First-principles data

formula & symmetry & case & theory & remark & result \\
\hline
dissociation of [Ru(NH2OH)2(H2O)4]³⁺ into [Ru(NH2OH)2(OH)(H2O)3]²⁺ and H⁺ in water & - & ligand, in any protonation state: hydroxylamine & r2SCAN-D4/SMD//B3LYP-D4 with no outer waters and a literature proton hydration energy & the same calculation in ωB97M-V/SMD missed its lab check; the method's mean absolute error on like measurements is 4.0 log units & pKa at 25 °C -6.3 \\
the reaction Al(CH3)3Cl* + RuCl(CO)3* → Ru(CH3)Cl(CO)3* + Al(CH3)2Cl* on Ru(0001) & - & - & harmonic transition-state theory on r2SCAN+rVV10//rev-vdW-DF2 & the same calculation in rev-vdW-DF2 missed its lab check on barriers; a bond is so stretched that an adsorbate may be little more than its pieces; close to its periodic image, so may depend on the cell's size; the barrier may be far too high, as the path may not begin at the reactant's lowest pose; the path may not begin at the reactant's pose; only an estimate, as no saddle converged & log10 of the forward rate constant in s⁻¹ (200 °C, per site at unit coverages) -13.4; log10 of the forward rate constant in s⁻¹ (300 °C, per site at unit coverages) -8.5; log10 of the forward rate constant in s⁻¹ (400 °C, per site at unit coverages) -5.0 \\
amorphous In-Ga-Zn oxide (In:Ga:Zn = 4:1:1) & - & In atom (bonded to 6 O; 3.99 Å from the defect) at an O vacancy holding two H (charge 0; as two H on metals; the missing O was bonded to 3 In and 1 Zn; nearest metals In at 2.1 Å, In at 2.1 Å, In at 2.1 Å, In at 3.3 Å and In at 3.8 Å) & LAK on r2SCAN geometries & such values missed their lab check, which had only other elements; a learned potential made the glass; includes a lasting rearrangement of the glass & quadrupole coupling C_Q of ¹¹⁵In -184 MHz \\
OH⁻-induced splitting of GeCl2(OH)-OGeH3 (GeO2 model cluster) at its Ge–O bond under aqueous conditions & - & 3 further explicit waters, etchant at 1 mol/L, associative path & ωB97M-V/SMD//B3LYP-D4 & this method missed its lab check & electronic energy of the third intermediate relative to the separated reactants (adduct) -119.7 kJ/mol; electronic energy of the fourth transition state relative to the separated reactants (Ge-O breaks) -109.5 kJ/mol; electronic energy of the product complex relative to the separated reactants -140.1 kJ/mol \\
clean (001) face of ZrO2 in the monoclinic phase & - & surface Zr atom (bonded to 5 O; 0.9 Å below the surface's top heavy atom; one of 4 alike) & r2SCAN ΔSCF on r2SCAN+rVV10 geometries & its lab check passed, but had no case like this; the surface is metastable, as it has a lower form; less sure for a transition metal in a compound & core-level Zr 3d5/2 binding-energy shift (relative to the substrate's own line) -0.03 eV; initial-state part of the Zr 3d5/2 shift (relative to the substrate's own line) -0.22 eV; final-state (screening) part of the Zr 3d5/2 shift (relative to the substrate's own line) 0.19 eV \\
W(110)/a-HfO2/W(110) stack with 6.2 extra O atoms per nm² & - & W atom (bonded to 3 O at 2.15 to 2.49 Å and 8 W at 2.64 to 3.39 Å; 0.3 Å outside the electrode's outer plane) in a stack & LAK ΔSCF on r2SCAN geometries & atoms' shifts narrowly missed their lab check; one small model of the interface; the stack has a lower, rebuilt form & core-level W 4f7/2 binding energy (from the Fermi level, calibrated to one measured line) 31.82 eV; core-level W 4f binding-energy shift (relative to the mean line inside the electrode) 0.67 eV \\
hexagonal hafnium lead carbide (Hf2PbC) & P63/mmc, No. 194 & - & RPBE + Boltzmann transport & the same calculation in r2SCAN missed its lab check & electron mean free path at 295 K, as ρλ over the phonon-limited resistivity (along a) 7.98 nm; electron mean free path at 295 K, as ρλ over the phonon-limited resistivity (along c) 7.52 nm; current-weighted electron mean free path at 295 K (along a) 8.41 nm; current-weighted electron mean free path at 295 K (along c) 8.10 nm \\
tetragonal BaZn2Sn2 & P4/nmm, No. 129 & r2SCAN structure & PBEsol + Boltzmann transport with a constant mean free path & the same calculation in r2SCAN missed its lab check; may not be converged; so anisotropic that a polycrystal's value can lie far from the mean & apparent carrier density from the size of the mean Hall coefficient at 295 K 0.862 ×10²² cm⁻³; Hall mobility at 295 K per nm of mean free path 3.19 cm²/(V s) \\
bare amorphous InGaZnO4 & - & reaction AlMe2* → AlMe* + Me* (further dissociation; following AlMe3 → AlMe2* + Me*; the grafted Al is bonded to two O of the surface), 1.16 nm² cell & r2SCAN+rVV10 & one patch of a glass that a learned potential made & length of the new C-Zn bond in the product 2.22 Å \\
trigonal CaAl2Si2 & P-3m1, No. 164 & r2SCAN structure & GGA-PBEsol & - & mean Fermi velocity 5.35 ×10⁵ m/s \\
α-cristobalite SiO2(101) with 4.9 single silanols per nm² & - & band of the Si-O stretch of OH bonded to Si (mixed with the bend of OH bonded to Si; motion of the slab's own bonds; 5 modes per cell) at the reacting site before the step O-H* + HfCl4 → O-HfCl3* + HCl, 1.6 nm² cell & GGA-PBEsol & such values missed their lab check in r2SCAN+rVV10 & harmonic wavenumber (intensity-weighted mean) 905 cm-1 \\
F-43m 3C-SiC with 0.926% B occupancy of the C site (4.5×10²⁰ cm⁻³) & - & periodic array of neutral dopants, at the undoped r2SCAN lattice, no spin-orbit coupling & r²SCAN & not checked against measurements; its carriers are neither clearly free nor bound; the valence band edge is ill-defined & theoretical mean energy of the majority-spin impurity band in the gap (above the valence band edge) 0.09 eV; theoretical bottom of the majority-spin impurity band in the gap (above the valence band edge) 0.05 eV; theoretical top of the majority-spin impurity band in the gap (above the valence band edge) 0.14 eV; filling of the majority-spin impurity band in the gap 89 %; share on B of the majority-spin impurity band in the gap 12 %; share on B's neighbors of the majority-spin impurity band in the gap 11 % \\
[Hf(C2H3O2)2(OH)2(H2O)2] in water & - & pentagonal bipyramidal, singlet, ligand bound by 3 carboxyl O; ligand, in any protonation state: acetate & B3LYP-D4/C-PCM with 12 explicit outer waters & - & mean bond length from Hf to the ligand's carboxyl O 2.258 Å; mean bond length from Hf to hydroxide 2.039 Å; mean bond length from Hf to water 2.224 Å; number of hydrogen bonds donated to the outer waters 5; number of hydrogen bonds accepted from the outer waters 6 \\
CH3NCCH2 on the Al-terminated (100) surface of RuAl & - & - & rev-vdW-DF2 & this method missed its lab check & adsorption energy (negative if bound) -2.49 eV; formation energy (against CH4(g), NH3(g) and H2(g)) 2.62 eV \\
clean α-Al2O3(0001) surface & - & O atom (bonded to H and C) of intact adsorbed EtCOOH, coverage 0.73 per nm² & r2SCAN ΔSCF on r2SCAN+rVV10 geometries & at best metastable, as a reacted form is lower; less sure, as electrons probably drifted into a level that the hole pulls down & core-level O 1s binding energy (from the vacuum level of the adsorbate-free surface, calibrated to one measured line) 541.04 eV; core-level O 1s binding-energy shift (relative to the substrate's own line) 5.70 eV; final-state (screening) part of the O 1s shift (relative to the substrate's own line) 1.30 eV \\
Cu2O(100) with 5.6 bridging OH per nm² (a model of copper's native oxide), carrying the product of O-H* + RuO4 → O-RuO3(OH)* & - & reaction RuO3(OH)* + H2 → RuHO3* + H2O, 1.43 nm² cell & optB88-vdW//r2SCAN+rVV10 & not checked against measurements; its electronic state is in doubt; the precursor's own reaction is doubtful & reaction energy (from the separated reactants to the adsorbed products) -0.43 eV; desorption energy of the gaseous product 0.52 eV \\
reaction Si2H6* → 2 SiH3* on Si-terminated CoSi2(111) precovered with 16.1 Si per nm² & - & 1.12 nm² cell & rev-vdW-DF2 & - & Si-Si distance in the transition state (breaking bond) 2.67 Å; magnitude of the transition state's imaginary frequency (rigid slab) 275 cm-1; net Bader charge on the adsorbate in the transition state 0.06 e; zero-point correction to the forward barrier -0.09 eV \\
gas-phase reaction Zn(vinyl)Cl → ZnHCl + C2H2 & - & - & ωB97M-V//PBE0-D3(BJ) & not checked against measurements & activation enthalpy at 298 K (one step) 255.6 kJ/mol; Gibbs energy of activation at 298 K and 1 bar (one step) 256 kJ/mol; Gibbs energy of activation at 500 K and 1 bar (one step) 255 kJ/mol; Gibbs energy of activation at 700 K and 1 bar (one step) 254 kJ/mol \\
Cl on S's site with added H near the interface of amorphous HfO2 on monolayer MoS2 & - & 1.3 Å into the monolayer MoS2 from interface 1 & HISS & one site in one model; one charge is only metastable; the same calculation in HSE06 missed its lab check & transition level above valence band of monolayer MoS2 (0/-1) 2.43 eV; transition level above valence band of monolayer MoS2 (-1/-2) 2.56 eV \\
reaction Mo(acac)3(g) + 3/2 H2(g) → Mo(s) + 3 CH3CCC(CH3)O(g) + 3 H2O(g) & - & acac: acetylacetonate & rev-vdW-DF2 & this method missed its lab check, putting depositions too far uphill & electronic reaction energy 6.84 eV; reaction free energy with each gas at 1 bar (200 °C) 3.22 eV; reaction free energy with each gas at 1 bar (300 °C) 2.47 eV; reaction free energy with each gas at 1 bar (400 °C) 1.74 eV \\
cubic Y4PtGa12 & Im-3m, No. 229 & r2SCAN structure & r2SCAN + SOC & - & ballistic conductance per area (across the (001) plane) 0.268 ×10¹⁵ S/m²; ballistic conductance per area (across the (110) plane) 0.266 ×10¹⁵ S/m²; ballistic conductance per area (across the (111) plane) 0.273 ×10¹⁵ S/m² \\
intact O2 molecule in the interstitial space of amorphous In–Ga–Zn oxide (In/Ga/Zn = 2/1/3) & - & at a site beside a void where it rests at charge 0 as a triplet O2 molecule, with O bonded to Zn at 2.32 Å, and O bonded to Zn at 2.35 Å, Fermi level at the conduction band minimum, against O2 gas & HSE06 (relaxed in HSE06) & a learned potential made the glass; not checked against measurements, and a related check on crystals missed; without dispersion; one site in one model; includes a lasting rearrangement of the glass & formation energy (charge 0) 2.01 eV \\
GaN (wurtzite), Ca content 8.33% and Si content 8.33% of cation sites & - & (0001) film at -2% biaxial strain, one quasi-random Ga40Ca4Si4N48 cell, single domain & DFT-LDA & not checked against measurements & elastic constant C11 351 GPa; elastic constant C12 155 GPa; elastic constant C13 117 GPa; elastic constant C33 387 GPa; elastic constant C44 76 GPa \\
a-Si3N4 with an areal density of 4.3 per nm² for NH2 and 4.3 per nm² for NH & - & reaction [C2H3O2]* + Hf(MeCp)2Me2 → Me* + [C2H3O2]Hf(MeCp)2Me (Hf(MeCp)2Me2 = dimethylbis(methylcyclopentadienyl)hafnium) at a full inhibitor layer of acetic acid (bound by AcOH + NH2* → C2H3O2* + NH3; 4.3 per nm²), 1.16 nm² cell, gas at 10 Pa & transition-state theory on ωB97M-V//r2SCAN+rVV10 & not checked against measurements; its edge-sharing tetrahedra may be unusually reactive; one patch of a glass that a learned potential made; the slab has a lower form; with estimated vibrations & Arrhenius activation energy of desorption of the gaseous product (250 °C) 1.02 eV; log10 of the rate constant of desorption of the gaseous product in s⁻¹ (250 °C) 10.1 \\
cubic Mg4Rh7As6 & Im-3m, No. 229 & r2SCAN structure & r²SCAN & - & mean Fermi velocity 3.70 ×10⁵ m/s \\
gaseous RuH2(CO)4 & - & name: tetracarbonyldihydridoruthenium & PBE0-D3(BJ)//ωB97X-D3(BJ) & not checked against measurements & vertical ionization energy 9.82 eV; adiabatic ionization energy (the cation is rearranged) 8.11 eV; adiabatic electron affinity 0.42 eV; anion vertical detachment energy 1.60 eV \\
amorphous 2:3:1 indium-gallium-zinc oxide & - & In atom (bonded to 5 O; 3.86 Å from the defect) at an O vacancy holding one H (charge +1; as H on metal; the missing O was bonded to 1 In and 2 Ga; nearest metals Ga at 2.0 Å, In at 2.0 Å, Ga at 2.4 Å, Ga at 3.5 Å and Zn at 3.5 Å) & r²SCAN & not checked against measurements; a learned potential made the glass; without the cell's charged background, about 0.2 eV higher per unit of positive charge; with the core hole its sign may differ & initial-state In 1s binding-energy shift (relative to its element's mean in the defect-free film) 0.28 eV; initial-state In 1s binding-energy shift (relative to the same atom without the defect) 0.09 eV \\
complex of one oxygen vacancy and 2 fluorine atoms near the a-Al2O3/a-InGaZnO4 interface & - & 6.4 Å into the amorphous InGaZnO4 from interface 1 & HSE & one site in one model & net spin moment (charge state 0) 0.00 μB \\
H⁻ + CFI2⁺ ion-pair channel of gas-phase CHFI2 under electron impact & - & - & PBE0-D3(BJ)//ωB97X-D3(BJ) & not checked against measurements & thermochemical threshold energy at 0 K 10.95 eV \\
reactant complex of the gas-phase ligand exchange MoCp2Cl2 + AlH3 → MoHCp2Cl + AlH2Cl & - & singlet & ωB97M-V//ωB97X-D3(BJ) & not checked against measurements & enthalpy at 298 K relative to the separated reactants -111.6 kJ/mol \\
free-standing (001) slab of antipolar orthorhombic (Pbca) Hf0.5Zr0.5O2 with 6 cation layers & - & indexed on a 10.0 × 5.2 × 5.1 Å cell, Hf and Zr in alternate planes, with 2 H2O taken up on each face per 53 Å² cell & r2SCAN+rVV10 & not checked against measurements & mean bond length in cation layer 1 (counted from the surface, mean of both faces) 2.087 Å; mean bond length in cation layer 2 (counted from the surface, mean of both faces) 2.141 Å; mean bond length in cation layer 3 (counted from the surface, mean of both faces) 2.141 Å \\
gaseous MoMe(CO) & - & name: carbonyl(methyl)molybdenum & ωB97M-V//ωB97X-D3(BJ) & - & change in the cation's energy on relaxing from the neutral's geometry -0.80 eV \\